Simulation summary

clean (0001) surface of ruthenium, reaction RuCp2 → C10H9Ru* + H* (by C-H scission; RuCp2 = bis(cyclopentadienyl)ruthenium) at a full inhibitor layer of aniline (bound by aniline → C6H6N* + ½ H2; 1.9 per nm²), less one molecule per cell,, 1.57 nm² surface unit cell, gas-phase pressure of 10 Pa by transition-state theory on rev-vdW-DF2//r²SCAN+rVV10 (remark: not checked against measurements; with estimated vibrations) => Arrhenius activation energy of the reaction from the adsorbed state at 250 °C 0.79 eV, log10 of the surface reaction rate constant relative to the adsorbed state, k in s⁻¹, T = 250 °C 5.5, log10 of the rate constant of the reverse reaction in s⁻¹ at 250 °C 8.0, log10 of the reaction probability at 250 °C 0.0